Calculated properties

With r2SCAN+rVV10, we obtain for an unsupported (101) nanosheet comprising 6 cationic layers of t-ZrO2 (P42/nmc) (indexed on a 3.6 × 3.6 × 5.2 Å cell, with 2 H2O taken up on each face, doped with 2 Gd for Zr and 1 O vacancy per 45 Å² cell, dopants in the second cation layer) (remark: this method missed its lab check; includes a lasting rearrangement of the host) a segregation energy referenced to dopants in the middle of the film (negative when segregation is favored) of -0.274 eV per Gd.